{"compound": "AlN(10-10) surface with every top-layer Al capped by one NH2 and every top-layer N capped by one H", "system": "reaction N-AlMe2* + H → N-AlMe* + CH4 (ligand's removal by a hydrogen atom; following N-H* + AlMe3 → N-AlMe2* + CH4; the grafted Al is bonded to one N and one NH2 of the surface), 0.93 nm² slab cell", "method": "RPBE//r²SCAN+rVV10", "remark": "not checked against measurements", "ΔE‡ (from the adsorbed state) [eV]": 0.63, "relative energy of the transition state (zero = separated reactants) [eV]": 0.61, "barrier for the back reaction of the adsorbed products [eV]": 2.22}
{"compound": "breakdown of MoO(C2H5)Cl2 already adsorbed on molybdenum (110) into MoOCl2* and C2H5*", "method": "RPBE//rev-vdW-DF2", "remark": "this method puts whole depositions too far uphill", "surface reaction energy ΔE, each adsorbate in its own cell [eV]": -0.35}
{"compound": "clean monoclinic HfO2(001) surface", "system": "Cl atom (bonded to 2 Hf of the surface) of reacted TiCl4 (split into Cl3Ti (on Hf and O) and Cl (on Hf)), coverage = 0.95/nm2", "method": "HSE06 ΔSCF on r²SCAN+rVV10 geometries", "remark": "its lab check passed, but had no case like this; the surface is metastable, as it has a lower form; other products may be lower", "Cl 2p3/2 BE (vs. E_vac of the adsorbate-free surface, one-point calibration to experiment) [eV]": 203.73}
{"compound": "interstitial N2 in an amorphous In–Ga–Zn oxide with atomic ratio In:Ga:Zn = 2:2:1", "system": "next to a void, where at charge 0 it settles as molecular N2, both N atoms lacking metal bonds, Fermi level at the bottom of the conduction band, N2 gas as the reference state", "method": "HSE06", "remark": "a learned potential made the glass; not checked against measurements; without dispersion; one site in one model", "formation energy in charge state 0 [eV]": 1.41}
{"compound": "layer of adsorbed SiH3 on silicon-terminated TaSi2 (10-12)", "system": "simulation cell of 1.53 nm² in the surface plane", "method": "rev-vdW-DF2", "remark": "not checked against measurements; at best metastable in rev-vdW-DF2", "E_form per adsorbate (mean, 6.5 nm⁻², reference states SiH4(g), H2(g)) [eV]": -0.67}
{"compound": "Rh", "space_group": "Fm-3m", "system": "free-standing 0.66 nm thick (111) film, 3 atomic layers, with 8 Cl atoms/nm² adsorbed in an ordered layer on the top face", "method": "r2SCAN", "adsorption height of Cl relative to the highest film atom [Å]": 1.93, "smallest Cl adatom–Rh nearest-neighbour separation [Å]": 2.38, "shortest distance from adsorbed Cl to Cl [Å]": 2.69}
{"compound": "gaseous Si(SiH3)", "system": "name: (silyl)silicon", "method": "ωB97M-V without VV10//ωB97X-D3(BJ)", "remark": "not checked against measurements", "mean static electronic polarisability [Å3]": 10.4}
{"compound": "MoO(OH)Cl2* → MoO2Cl2* + H* on the Si-terminated Mo5Si3(110) surface", "method": "harmonic transition-state theory on r²SCAN+rVV10//rev-vdW-DF2", "remark": "the same calculation in rev-vdW-DF2 missed its lab check on barriers; a bond is so stretched that an adsorbate may be little more than its pieces; a lower path, on which other bonds change too, may exist; the barrier may be far too high, as the path may not begin at the reactant's lowest pose", "lg(k_fwd/s⁻¹) at 200 °C": -1.9, "lg(k_fwd/s⁻¹) at 300 °C": 0.7, "lg(k_fwd/s⁻¹) at 400 °C": 2.6}